GW (G0W0 from r²SCAN) gives the (110) surface of Rb2Te5 (C2/m) (6.7 Å film) a theoretical lowest direct bandgap of 2.572 eV.